DFT results

formula, space group, system, method, remark, result
a-InGaZnO4 model prepared by cooling at 270 K/ps, -, "O atom (bonded to 1 In and 3 Zn; 3.30 Å from the defect) at interstitial H (charge +1; as a hydroxyl; nearest metals Zn at 2.3 Å, In at 2.5 Å, Zn at 2.8 Å, In at 2.9 Å and Zn at 3.1 Å)", r²SCAN, "not checked against measurements; a learned potential made the glass; without the cell's charged background, about 0.2 eV higher per unit of positive charge; with the core hole its sign may differ", O 1s BE shift (initial state only) vs. mean O BE of the defect-free film 0.26 eV; initial-state ΔBE(O 1s) vs. the same atom without the defect 0.30 eV
amorphous Ga-Zn mixed oxide with a molar Ga-to-Zn ratio of 1:2, -, "Ga atom (bonded to 4 O; to 5 O without the defect; 2.09 Å from the defect) at an O vacancy (charge +2; the missing O was bonded to 1 Ga and 3 Zn; nearest metals Ga at 2.1 Å, Zn at 2.2 Å, Zn at 2.4 Å, Zn at 3.1 Å and Zn at 3.1 Å)", LAK on r2SCAN geometries, such values missed their lab check; a learned potential made the glass, quadrupole interaction constant C_Q of the ⁷¹Ga nucleus 18.3 MHz
aluminum, #225, "(111) cleavage through a layer of substitutional P on Al sites, 3.63 P atoms/nm² (1 per 4 primitive surface cells), charge-neutral supercell, cleaved between atomic layers 2.30 Å apart", r2SCAN+rVV10 on r2SCAN geometries, not checked against measurements, change in unrelaxed cleavage energy per P atom with respect to the pristine crystal -0.33 eV; maximum traction under rigid separation (estimated at the r2SCAN peak-traction opening) 12.2 GPa; relative change in cohesive strength vs. the pure crystal (estimated at the r2SCAN peak-stress separation) -12.9 %
211 MAX phase Ti2AlC, -, -, r2SCAN + Boltzmann transport, this method missed its lab check, "electrical resistivity due to phonon scattering at 373 K, current along a 11.3 micro-ohm cm; phonon-limited electrical resistivity along c at 373 K 43.8 micro-ohm cm; ρph,avg at 373 K (average over directions) 15.1 micro-ohm cm"
gas-phase reaction MgCp(OH) → MgCp + OH, -, -, a collision-limit estimate on PBE0-D3(BJ), not checked against measurements, log10 of an upper bound on the high-pressure rate constant in s⁻¹ at 200 °C -31.2; log10 of an upper bound on the high-pressure rate constant in s⁻¹ at 300 °C -22.9; log10 of an upper bound on the high-pressure rate constant in s⁻¹ at 400 °C -17.1
"model native oxide of Cu: Cu2O(100), bridging OH coverage 5.6 per nm²", -, slab cell with a surface area of 1.43 nm², r2SCAN+rVV10, -, absolute energy of the slab's highest occupied level (vs. vacuum) -4.15 eV; vacuum-referenced conduction band minimum (CBM) of the slab -3.00 eV
reaction of GeH4 with HI to form GeH3I and H2 in the gas phase, -, -, ωB97M-V//ωB97X-D3(BJ), -, Eckart tunneling correction factor for the highest transition state at 100 °C 1.8; Eckart tunneling correction factor for the highest transition state at 200 °C 1.4; Eckart tunneling correction factor for the highest transition state at 300 °C 1.3; Eckart tunneling correction factor for the highest transition state at 400 °C 1.2
monoclinic HfO2, P21/c, "Mg migration by the interstitial mechanism, path: the lowest for long-range travel within one plane, charge +2", r²SCAN, a rival form or path lies close; not checked against measurements, migration barrier at a hydrostatic volumetric strain of -1.5% 2.957 eV; migration barrier at a hydrostatic volumetric strain of +1.5% 2.518 eV; migration energy at -2% biaxial strain in the (001) plane 2.942 eV; migration energy at +2% biaxial strain in the (001) plane 2.511 eV; Em under [100] uniaxial stress at -1% strain 2.811 eV; Em under [100] uniaxial stress at +1% strain 2.675 eV
aluminum nitride, -, "interstitial arsenic atom, direction-averaged, q = -1, n_def = 1e20 cm⁻³, carrier-phonon scattering not included", HSE06 (partly with r2SCAN force constants) + T-matrix and Boltzmann transport, "the same calculation in r2SCAN missed its lab check on dopants that give free carriers; the defect's scattering is probably a little low; rough, as a distortion around the defect is nearly unstable", suppression of the phonon thermal conductivity at 300 K 79 %; added lattice thermal resistivity Δ(1/κL) at 300 K 11 m K/kW
surface reaction CH3CHCH3(ads) → CH3CCH3(ads) + H(ads) on C49-TiSi2(021) with Si termination (lattice parameters a < c < b), -, -, r2SCAN+rVV10//rev-vdW-DF2, not checked against measurements, reaction energy for separately adsorbed reactants and products 0.63 eV
nitrogen substituting for oxygen in amorphous indium zinc oxide with In:Zn = 5:1, -, site average, HSE, "a learned potential made the glass; not checked against measurements, and a related check on crystals missed; a single hole may be bound too weakly", (+1/0) level's depth below the conduction band minimum 0.09 eV; (0/-1) level's depth below the conduction band minimum 0.18 eV; (+1/0) level relative to the valence band maximum 1.80 eV; (0/-1) level relative to the valence band maximum 1.70 eV
MgO, Fm-3m, "Ge migration by the interstitial mechanism, path: the lowest for long-range travel within one plane, charge 0", r²SCAN, not checked against measurements, "lowest eigenvalue of the saddle-point elastic dipole tensor relative to the orientation-averaged ground state (positive for lattice expansion) -14.6 eV; intermediate principal component of the activation elastic dipole, saddle point minus orientation-averaged ground state (positive if it expands the crystal) 3.2 eV; maximum eigenvalue of the elastic dipole difference P_saddle − ⟨Pgs⟩, with ⟨ ⟩ the average over orientations (positive = expansive) 16.1 eV"
molybdenum, #229, "free-standing [110] NW (diameter 1.27 nm), 36-atom repeat unit, axial transport at 300 K", PBEsol on rescaled r2SCAN geometries, not checked against measurements; the k-mesh may miscount a channel, ballistic conductance 13.6 G₀; specific ballistic conductance Gb/A 0.844 ×10¹⁵ S/m²; (G_bal/A)/(G_bal/A)_bulk 0.683; electrical conductivity normalized to the bulk value for the same constant relaxation time 0.251
low quartz (silica), -, "interstitial sodium atom, net spin moment: 1 μB for charge 0, 0 μB for charge -1, metastable defect configuration for charge 0", DD-r2SCAN, one charge is never the lowest (negative U), mass-weighted displacement ΔQ between charge states 0 and -1 8.05 amu^½ Å; peak atomic displacement for the 0/-1 charge-state pair 0.55 angstrom
wurtzite-type AlN with lutetium substituted on 33.3% of the cation sites, -, "(0001) film, εxx = εyy = 0%, single SQS cell (Al32Lu16N48)", r²SCAN, the same calculation in r2SCAN+rVV10 missed its lab check, thickness-mode electromechanical coupling coefficient kt² 15.1 %
gaseous Sb(SiMe3)2, -, name: bis(trimethylsilyl)antimony, ωB97M-V//ωB97X-D3(BJ), -, proportion of Sb 5p character in the vertically ionised molecular orbital 90 %; root-mean-square radius of the orbital emptied on vertical ionisation 1.9 angstrom